Simulation summary

Pd5Sn [#12] | r2SCAN (remark: without LO-TO splitting) | highest optical phonon frequency at Γ: 211 cm-1
Zr3S2Se4 [R3], +1% uniaxial strain along [0001] | GFN1-xTB (tight binding) (remark: doubtful: it relaxed to a cell whose proportions differ from the given one's by over 8%) | calculated band-gap energy: 0.20 eV
Ti3Nb3W2Al4 [#139] | HSE12s | average DOS within approximately ±0.4 eV of the Fermi level: 0.462 states/eV per atom | highest Γ-point phonon frequency of the simulation cell: 349.5 cm-1
Mg2CdHgZnS5 [#8] | r2SCAN (remark: without LO-TO splitting) | highest optical phonon frequency at Γ: 357 cm-1